Computed values

Fe5NiC2 (space group C2) | DFT (PBEsol) | Ni–neighbour distance averaged over the 2 closest atoms: 1.885 Å | Fe–neighbour distance averaged over the 2 closest atoms: 1.877 Å